[r2SCAN+rVV10//PBE0-D3(BJ)] gas-phase reaction IrH(PF3)4 → IrH(PF3)3 + PF3 (remark: not checked against measurements): molar reaction enthalpy at 298 K = 177.1 kJ mol⁻¹
[r2SCAN+rVV10] borophosphosilicate glass with a 3:2:14 molar ratio of boron to phosphorus to silicon (model composition Si28B6P4O75), one H2 molecule, transition state at the bottleneck of one simulation cell, in a ring of 4 Si, 1 B, 2 P and 7 O atoms, centered 1.96 Å from the nearest atom of the unperturbed glass, shortest contact H–O 2.35 Å (remark: the glass is a bond-switching model): net charge of the molecule from Bader analysis = 0.01 e, molecular bond distance d_mol = 0.737 angstrom, max. glass-atom displacement = 0.46 angstrom, strain energy of the glass network = 0.23 eV
[rev-vdW-DF2] *CH3CCH → *CH3CC + *H on NiSi2(111) (Si-terminated) (remark: this method missed its lab check): reaction barrier measured from the adsorbed reactant = 1.43 eV, E_a,app (from the gas-phase reactant) = -0.37 eV
[PBEsol on r2SCAN+rVV10 geometries] TiO2 in its rutile form, (101) film at -3% biaxial strain, space group P21/c, the ideal rutile cell's axes (remark: this method missed its lab check): electronic dielectric constant along a = 7.66, ε_∞ (E ∥ b) = 7.51, ε_∞ (E ∥ c) = 8.69
[r2SCAN+rVV10] organosilicate glass (SiCOH) with one methyl group to three Si (modelled as Si30C10O55H30), one Cl2 molecule, at one cell's lowest site, centred 2.51 Å from the nearest atom of the undisturbed glass, closest contact Cl to H 2.92 Å, at rest (remark: the glass is a bond-switching model): net charge of the molecule from Bader analysis = 0.00 e, molecular bond distance d_mol = 1.984 angstrom, max. glass-atom displacement = 1.81 angstrom, strain energy of the glass network = 0.02 eV
[LAK on r2SCAN geometries] Ge (Fd-3m) with As on 3.12% of the Ge sites (1.4×10²¹ cm⁻³), periodic array of neutral dopants, at the undoped r2SCAN lattice, no spin-orbit coupling, conduction band edge taken at L (remark: the same calculation in HSE06 missed its lab check; the Fermi level is uncertain; the sampled k-points may miss some valleys): Fermi level with the valence band maximum set to zero = 1.186 eV, blue shift of the absorption edge = 0.432 eV
[r2SCAN+rVV10] the 180° domain wall on (010) in polar orthorhombic (Pca21) Hf0.125Zr0.875O2, with the tetragonal pattern kept and the polar layers in register, one random arrangement of 216 sites: Zr mean bond length (domain interior) = 2.160 angstrom, Hf mean bond length (domain interior) = 2.147 angstrom, average bond length of Zr at the domain wall = 2.178 angstrom, average bond length of Hf at the domain wall = 2.164 angstrom
[r2SCAN with semicore states] low-density amorphous InGaZnO4 (4.75 g/cm³), Ga atom (bonded to 4 O at 1.83 to 1.87 Å) (the lower in coupling of 2 such), defect-free, melt-quenched sample 5 (remark: such values missed their lab check; a learned potential made the glass): ⁷¹Ga quadrupole coupling constant (C_Q) = -11.3 MHz